Computed values

Sb3Te2 [R-3m, No. 166], Se replacing Te (SeTe), 1 in every 26 substituted / PBEsol / substitution energy E_sub -0.2 eV
SbAs3Te6 [P21/m, No. 11], S replacing Sb (SSb), 1 in every 4 substituted / LDA (remark: doubtful: it includes the strain energy of another functional's geometry) / substitution energy E_sub 1.1 eV
Cd3Se2Te [Imm2, No. 44], Bi replacing Se (BiSe), 1 in every 10 substituted / MACE-MPA-0+D3(BJ) (machine-learned potential) / substitution energy E_sub 1.9 eV
AgNiTe2 [R-3m, No. 166], Co replacing Ag (CoAg), 1 in every 7 substituted / SOGGA / substitution energy E_sub 0.7 eV
TiAl3-type Pd3In [I4/mmm, No. 139], Co replacing Pd (CoPd) (site 1 of 2), 1 in every 24 substituted / r2SCAN / substitution energy E_sub 0.7 eV
Hf2S [P63/mmc, No. 194], Te replacing S (TeS), 1 in every 8 substituted / MACE-MPA-0 (machine-learned potential) / substitution energy E_sub 2.3 eV
W4Se3Te5 [P3m1], I substituting for Te (site 3 of 5), 1 in 15 / r2SCAN (remark: doubtful: it includes the strain energy of another functional's geometry) / substitution energy E_sub 1.4 eV
SnGe5C2 [Cm, No. 8], Al replacing C (AlC) (next to 2 Ge and 2 Sn), 1 in every 8 substituted / LDA (remark: doubtful: it includes the strain energy of another functional's geometry) / substitution energy E_sub -0.1 eV
BeZn3Se4 [R3m, No. 160], Cl replacing Se (ClSe) (site 4 of 4), 1 in every 16 substituted / MACE-MPA-0 (machine-learned potential) / substitution energy E_sub 0.3 eV
breyite (CaSiO3) [P-1], Pd substituting for Si (site 2 of 3), 1 in 6 / HSE06 / substitution energy E_sub 10.3 eV
MgAl2O4 [I41/amd, No. 141], Cr replacing Al (CrAl), 1 in every 8 substituted / PBEsol / substitution energy E_sub 2.9 eV
W3VS4Te4 [P3m1, No. 156], As replacing Te (As_Te) (site 2 of 4), 1 in every 16 substituted / HSE06+D3(BJ) (remark: doubtful: it includes the strain energy of another functional's geometry) / substitution energy E_sub 0.3 eV
HfTaNbC3 [P3m1, No. 156], Si replacing C (SiC) (site 5 of 6), 1 in every 24 substituted / r2SCAN / substitution energy E_sub 2.7 eV
Y4CSeS2 [P2/m, No. 10], Br replacing S (BrS) (site 2 of 2), 1 in every 8 substituted / HSE06 / substitution energy E_sub 1.2 eV
LaCuIn [P31m], Pb substituting for In, 1 in 9 / PBEsol / substitution energy E_sub 0.1 eV
zircon-type LaVO4, Sb replacing vanadium (Sb_V), 1 in every 6 substituted / vdW-DF3-opt1 / substitution energy E_sub 5.3 eV